With DD-PBE0 on HSE06 geometries, we obtain for Zr on Mg's site in MgO in Fm-3m (charge +1, spin 1/2, about D4h symmetry, nucleus: Mg with 6 O at 2.07 to 2.14 Å, 3.02 Å from the atom with the most spin, mean of 4 alike) (remark: the isotropic part lacks core polarization) an isotropic ²⁵Mg hyperfine coupling a of 0.77 MHz and an axial ²⁵Mg hyperfine coupling b (A∥ = a + 2b) of -0.16 MHz.
Calculations on the second transition state of Si-Si bond rupture in SiF3-Si(OH)3, modelling silicon, by HF(aq) (3 further explicit waters, etchant at 1 mol/L, associative path; at this point: Si-Si breaks and H transfer) with B3LYP-D4/C-PCM yield a Si-Si distance (bond to the leaving group) of 3.750 Å and a magnitude of the imaginary frequency of 48 cm-1.
With r²SCAN+rVV10, we obtain for the band of the rock of CH3 bonded to Si (mixed with the antisymmetric Si-C stretch of CH3 bonded to Si; the 2nd highest in wavenumber of 3 such; 2 modes per cell) at the reacting site after the step O-H* + SiMe3(NMe2) → O-SiMe3* + HNMe2 on Ge(100)-(2×1), with one OH and one H on each dimer, and every OH on the same side of the row (1.3 nm² cell) (remark: not checked against measurements; the product may have lower forms) an infrared intensity (per cell, field normal to the surface) of 4.2 km/mol.
With r²SCAN+rVV10, we obtain for the band of the symmetric Si-C stretch of CH3 bonded to Si (mixed with the symmetric Si-O stretch of O bonded to two Si; one mode per cell) at the reacting site before the step O-SiMe3* + [AlMe2(OiPr)]2 → O-Al2Me3(OiPr)2* + SiMe4 (earlier: SiMe3(NMe2) binds at O-H and loses NMe2 as HNMe2) on α-cristobalite SiO2(101) slab bearing 4.9 single silanols (≡Si-OH) per square nanometer of surface (lateral cell size 1.6 nm²) (remark: less sure, as it couples to atoms that were held) a share of the named motion in the band of 72 %.
With harmonic transition-state theory on r²SCAN+rVV10//rev-vdW-DF2, we obtain for the reaction CF3C(O)O* → CF2C(O)O* + F* on Ir(111) precovered with 7.8 F per nm² (1.03 nm² cell) (remark: the same calculation in rev-vdW-DF2 missed its lab check on clean surfaces' barriers) a log10 of the forward rate constant in s⁻¹ (200 °C) of -1.2, a log10 of the forward rate constant in s⁻¹ (300 °C) of 1.2, a log10 of the forward rate constant in s⁻¹ (400 °C) of 2.9 and a log10 of the backward rate constant in s⁻¹ (300 °C, per site at unit coverages) of 8.4.
Calculations on the reaction 5/2 AlH3(N(CH3)3)(g) + 1/4 [CuCl]4(g) → CuAl2(s) + 1/2 AlHCl2(g) + 5/2 N(CH3)3(g) + 7/2 H2(g) with optB88-vdW//rev-vdW-DF2 (remark: this method missed its lab check, putting depositions too far uphill) yield an electronic reaction energy of -0.96 eV, a reaction free energy with each gas at 1 bar (200 °C) of -3.24 eV, a reaction free energy with each gas at 1 bar (300 °C) of -3.68 eV and a reaction free energy with each gas at 1 bar (400 °C) of -4.12 eV.
With optB88-vdW//rev-vdW-DF2, we obtain for SiH2I2 adsorbed on Si-terminated PtSi(011) (axes b < a < c) precovered with 10.1 F per nm² (1.58 nm² cell) (remark: the same calculation in rev-vdW-DF2 missed its lab check on clean surfaces; the surface itself rearranges; the layer rearranges into a lower form than its reference; an adsorbed state may be short-lived; it may split as it lands; the layer has a lower arrangement that the search missed; may include a further rebuilding of the surface; it binds differently on the clean surface) a change in adsorption energy from the clean surface (positive if weaker) of 0.10 eV.
Calculations on a defect pair of a substitutional S impurity at the N site and a Ga-site vacancy in wurtzite gallium(III) nitride in P63mc (charge -2, Cs symmetry, local vibrational mode: the 3rd highest of 4, in a phonon gap) with PBEsol at r²SCAN's lattice (remark: its lab check passed, but had no case like this) yield a harmonic wavenumber of 377 cm-1.
With r²SCAN+rVV10, we obtain for one triplet O2 molecule in amorphous phase of La2Si2O7 (closest guest–host pair O···O at 2.45 Å, in one cell's bottleneck centred 1.75 Å from the nearest atom of the glass without the guest) (remark: not checked against measurements; a learned potential made the glass; bonds of the glass change; the search can miss sites where the gas takes an electron or reacts; the barrier is only a lower bound for its path; a lower path may be missing) a barrier to permeation (highest point of the easiest path through the glass, relative to the free gas) of 1.52 eV, a barrier to diffusion (highest point of the easiest path through the glass, relative to the lowest site) of 1.79 eV and a zero-point correction to the barrier to permeation of 0.04 eV.
Calculations on a substitutional Au impurity at the Mg site in ordered Mg0.125Zn0.875Se in F-43m (ordered alloy) with DFT-HSE06 (remark: spin-orbit coupling matters here, and is left out; less sure for a partly filled d or f shell; the host's gap may be too narrow) yield a transition level above valence band (+1/0) of 0.19 eV, a transition level below conduction band (+1/0) of 2.30 eV, a transition level above valence band (0/-1) of 0.95 eV and a transition level below conduction band (0/-1) of 1.54 eV.
Calculations on a defect pair of a substitutional La impurity at the Hf site and an O-site vacancy in zircon-type hafnium orthosilicate (charge +2, spin 1/2, about C1 symmetry, nucleus: La with 7 O at 2.28 to 2.44 Å, part of the defect, 4.83 Å from the atom with the most spin) with DFT-HSE06 (remark: the defect's images may have set the spin's place; the isotropic part lacks core polarization) yield a principal ¹³⁹La hyperfine value (smallest in size) of 4.84 MHz, a principal ¹³⁹La hyperfine value (middle in size) of 4.98 MHz and a principal ¹³⁹La hyperfine value (largest in size) of 30.1 MHz.
Calculations on W on Hf's site next to a vacancy of O in monoclinic HfO2 in P21/c (on the O site with 3 Hf neighbours at a mean 2.08 Å, net spin 3 μB at charge -1 and 2 μB at charge -2) with DFT-HSE06 (remark: the spin is unsure; the host also self-traps holes; such energies were too low in their lab check) yield a vertical emission energy if radiative (hole capture at charge -2) of 3.90 eV.
With harmonic transition-state theory on RPBE//rev-vdW-DF2, we obtain for H transfer to the surface (Si2H6* → SiH3SiH2* + H*) on the Si-terminated (112) slab of tetragonal MoSi2 with a preadsorbed Cl layer of 4.8 atoms nm⁻² (simulation cell of 1.24 nm² in the surface plane) (remark: the surface itself rearranges; the layer rearranges into a higher form than its reference, and a lower one may exist; any barrier to entering the layer is left out; only an estimate, as no saddle converged) a log10 of the reaction probability per collision from the gas (300 °C, if the layer doesn't block it) of -17.4.
Calculations on an O atom (bonded to 3 Al at 1.80 to 1.90 Å; 2.9 Å from the defect's centre; 4.5 Å into the amorphous Al2O3 from the interface) at an O vacancy (charge 0; 1.9 Å into the amorphous Al2O3 from the interface) in a stack of amorphous-Al2O3/β-Ga2O3(-201) stack with DFT-HSE06 (remark: one small model of the interface; the glass has partly ordered) yield an intrinsic-atomic-orbital (IAO) charge of O (ground state) of -0.91 e.
With DFT-r2SCAN, we obtain for an As dangling bond backed by one each of Al, Ga and In, with an O atom added, near the interface of Al2O3 on As-terminated In0.5Ga0.5As(001) (0.8 Å into In0.5Ga0.5As from its As-terminated (001) underside, which forms interface 2 with Al2O3) (remark: one site in one model; the site was built around H, so may be tight; a lower structure may be missing; the passivant also bonds to other atoms; not checked against measurements) a binding energy (positive if bound) relative to a free O atom (charge -1 before and after) of 6.13 eV and a binding energy (positive if bound) relative to a free O atom (Fermi level at the CBM of In0.5Ga0.5As) of 6.13 eV.
Calculations on an Al atom (in C2H6Al; bonded to 2 C, and to 2 Cl of the surface) of reacted AlMe3 (split into C2H6AlCl (with Cl from the slab, on Cl) and CH3 (on Si)) on Si0.5Ge0.5(100)-(2×1), with one Cl on each dimer atom (coverage 0.82 per nm²) with r²SCAN ΔSCF on r²SCAN+rVV10 geometries (remark: its lab check passed, but had no case like this; one random arrangement of the alloy; its calibration, in a metal, may not carry over; other products may be lower) yield a core-level Al 2p3/2 binding energy (from the vacuum level of the adsorbate-free surface, calibrated to one measured line) of 78.94 eV.
With HSE06 on r²SCAN+rVV10 geometries, we obtain for a free-standing (100) film of 6 cation layers cut from antipolar orthorhombic (Pbca) Hf0.5Zr0.5O2 (indexed on a 10.0 × 5.2 × 5.1 Å cell, Hf and Zr in alternate planes, with 2 HF taken up on each face per 27 Å² cell) (remark: not checked against measurements) a surface energy (mean of both faces, relative to the crystal and free HF at 0 K) of -0.82 J/m2, an energy relative to the bulk monoclinic (P21/c) phase and free HF at 0 K of -169.9 meV per cation and an energy of the crystal that it was cut from relative to the bulk monoclinic (P21/c) phase of 55.4 meV per cation.
Calculations on a defect pair of a substitutional Ga impurity at the Al site and H at an interstitial site in alpha-aluminum oxide in R-3c (most favourable atomic arrangement for each defect charge) with DFT-r2SCAN (remark: not checked against measurements) yield a lowest principal value of the elastic dipole (positive if it expands the crystal) (charge +1, Fermi level at the valence band top) of 3.7 eV, a middle principal value of the elastic dipole (positive if it expands the crystal) (charge +1, Fermi level at the valence band top) of 8.6 eV and a highest principal value of the elastic dipole (positive if it expands the crystal) (charge +1, Fermi level at the valence band top) of 15.8 eV.
With r²SCAN+rVV10//rev-vdW-DF2, we obtain for the reaction Si2Cl6* → SiCl2SiCl3* + Cl* on Ni-terminated δ-Ni2Si(100) (axes b < a < c) precovered with 3.8 CO per nm² (simulation cell of 1.05 nm² in the surface plane) (remark: the same calculation in rev-vdW-DF2 missed its lab check on clean surfaces' barriers; the layer rearranges into a higher form than its reference, and a lower one may exist; any barrier to entering the layer is left out; DFT didn't follow the whole path) an energy of the transition state relative to the gas-phase reactant of -0.28 eV.
With DFT-PBEsol, we obtain for a single Co adatom on Ti(0001) with both in-plane lattice constants reduced by 3% (remark: not checked against measurements; probably depends on the cell's size; the program warned about an electronic state; functionals disagree on its spin; the clean slab's structure differs between functionals) a hopping diffusion barrier in the easiest direction of 0.275 eV.
Calculations on an O vacancy near the interface of SiO2 on relaxed Si0.25Ge0.75(001) (0.1 Å into the Si0.25Ge0.75 from interface 1, total charge 0, reaction: Si-Si + HF → Si-F + H-Si) with HISS + transition-state theory with a kT/h prefactor (remark: one path at one site in one model; an end point may not be fully relaxed; not checked against measurements) yield a log10 of the zero-point-corrected forward rate per second (at 125 °C) of -10.9, a log10 of the zero-point-corrected forward rate per second (at 400 °C) of -1.0, a log10 of the zero-point-corrected reverse rate per second (at 125 °C) of -11.7 and a log10 of the zero-point-corrected reverse rate per second (at 400 °C) of -1.4.
Calculations on a defect pair of a substitutional B impurity at the C site and a substitutional P impurity at the Si site in 3C-silicon carbide in F-43m (3C polytype, charge +1, spin 1/2, about Cs symmetry, nucleus: Si with 3 C at 1.89 Å and 1 B at 1.95 Å, 1.95 Å from the atom with the most spin) with DD-PBE0 on HSE06 geometries (remark: probably depends on the cell's size; the isotropic part lacks core polarization) yield an isotropic ²⁹Si hyperfine coupling a of 17.4 MHz and an axial ²⁹Si hyperfine coupling b (A∥ = a + 2b) of 0.51 MHz.
Calculations on O migration by the interstitial mechanism in Ti3SiC2 in P63/mmc (at rest O takes a site of C and pushes that atom out, at the highest saddle for diffusion within the (001) plane, O next to 1 Si and 1 Ti, host Si displaced off the lattice sites) with DFT-r2SCAN yield a Bader charge of O of -1.50 e and a Bader volume of O of 12.3 Å³.
With DFT-r2SCAN, we obtain for interstitially incorporated B in amorphous Mo2C (relaxation started from the biggest holes in the network, averaged over sites) (remark: this method missed its lab check; a learned potential made the glass; single hops understate the barrier to diffusion) a barrier of the easiest single hop of 0.80 eV and a solution energy at the easiest hop's saddle (against bulk B) of 0.71 eV.